Simulation summary

Compound  Symmetry  Case  Method  Remark  Result  experiment
Al2BP3  I-4m2  (100) surface, 7.2 Å film  HSE06@PBE  -  conduction band minimum below the vacuum level 4.51 eV  -
BiSbTe3  -  neutral Te vacancy (next to 2 Bi and 1 Sb) in a sheet, 20-atom cell  PBEsol  doubtful  conduction band minimum below the vacuum level 4.36 eV  -
monoclinic intermetallic Au2AgPd5In2  Pm  -  SevenNet-l3i5 (machine-learned potential)  -  bulk modulus B 111 GPa  -
monoclinic ordered Ge0.8Si0.2(001) surface  C2/m  5.5 Å film, hydrogen-capped  PET-OMAD-S (machine-learned potential)  -  surface formation energy with respect to the bulk and H2 molecules 0.455 J/m2  -
cassiterite (SnO2)  -  -  PBE+D3(BJ)  -  computed smallest direct gap 0.991 eV  band gap = 3.6 eV (bulk)
Ag2Ga2SeS3  C2  -  PBEsol  doubtful  static k value 11.0  -
orthorhombic ordered Sn0.75Si0.25O2  Cmmm  neutral Sn vacancy (site 1 of 2), 24-atom cell  PBE+D3  -  computed maximum gap around the Fermi energy 0.979 eV; computed HOMO-LUMO gap 0.000 eV  -
monoclinic Al4ZrBaSi2Ge2  P2/m  -  RPBE  doubtful: the k-mesh, or the interpolation on it, may be too coarse  density of states within about 0.4 eV of the Fermi energy 0.374 states/eV per atom  -